DFT results

Calculations on Sr2Bi2O5 in P21/m, No. 11 with DFT-r2SCAN yield a bulk modulus B of 50 GPa.
With r2SCAN+U, we obtain for ZnV3O7 in Pnma a bulk modulus B of 81 GPa.